DFT results

Formula; Space group; Case; Method; Thermoelectric power (TEP) at room temperature with doping of 1e+18 per cubic centimetre [uV/K]; Thermoelectric power (TEP) at room temperature with doping of 1e+19 per cubic centimetre [uV/K]; Thermoelectric power (TEP) at room temperature with doping of 1e+20 per cubic centimetre [uV/K]; Thermoelectric power (TEP) at room temperature with doping of 1e+21 per cubic centimetre [uV/K]
hexagonal BaGeTeO6; No. 188; hole carriers; r²SCAN + spin-orbit coupling; 672; 474; 284; 132